{"formula": "SnMe4 adsorbed on α-cristobalite SiO2(101) with 4.9 single silanols per nm²", "case": "coverage 0.61 per nm², intact", "xc": "r2SCAN+rVV10", "slab deformation energy [eV]": 0.05, "adsorbate preparation energy [eV]": 0.03, "interaction energy of adsorbate and substrate frozen in their adsorbed geometries [eV]": -0.58, "nonlocal dispersion component of E_ads [eV]": -0.30}
{"formula": "SiCl4 over fluorinated m-HfO2(001) (7.6 F_br per nm²)", "case": "coverage 0.95 per nm², intact", "xc": "r2SCAN+rVV10", "remark": "one of several forms of this termination; the surface is metastable, as it has a lower form; at best metastable, as a reacted form is lower in r2SCAN+rVV10", "slab deformation energy [eV]": 0.04, "adsorbate preparation energy [eV]": 0.02, "interaction energy of adsorbate and substrate frozen in their adsorbed geometries [eV]": -0.63, "nonlocal dispersion component of E_ads [eV]": -0.37, "adsorption-induced change in zero-point energy [eV]": 0.02, "highest normal-mode wavenumber of the adsorbate in the harmonic approximation [cm^-1]": 624}
{"formula": "AlMe3 adsorbed on Si(100)-(2×1), with one F on each dimer atom", "case": "coverage 0.85 per nm², intact", "xc": "r2SCAN+rVV10", "remark": "at best metastable, as a reacted form is lower in r2SCAN+rVV10", "slab deformation energy [eV]": 0.18, "adsorbate preparation energy [eV]": 0.07, "interaction energy of adsorbate and substrate frozen in their adsorbed geometries [eV]": -0.88, "nonlocal dispersion component of E_ads [eV]": -0.38}
{"formula": "HCl adsorbed on hydroxylated α-Al2O3(0001), with 5.1 terminal OH and 5.1 bridging OH per nm²", "case": "coverage 0.73 per nm², intact", "xc": "r2SCAN+rVV10", "remark": "at best metastable, as a reacted form is lower in r2SCAN+rVV10", "slab deformation energy [eV]": 0.02, "adsorbate preparation energy [eV]": 0.00, "interaction energy of adsorbate and substrate frozen in their adsorbed geometries [eV]": -0.25, "nonlocal dispersion component of E_ads [eV]": -0.11, "adsorption-induced change in zero-point energy [eV]": 0.05, "highest normal-mode wavenumber of the adsorbate in the harmonic approximation [cm^-1]": 2922}